First-principles data

AlIn2PAs2 [Cm] was studied in PBE+D3(BJ) (remark: doubtful: the result may owe much to the strain of another method's geometry), where its mean electron mass equals 0.07 m_e. Si3Ge3N8 [R-3m] was studied in PBEsol+D3, where its mean electron mass equals 0.32 m_e. A freestanding sheet of Ga8Se5TeS2 was studied in MS2, where its mean electron mass equals 0.26 m_e. Mg3CaSe4 [Pm-3m] was studied in r2SCAN, where its mean electron mass equals 0.30 m_e.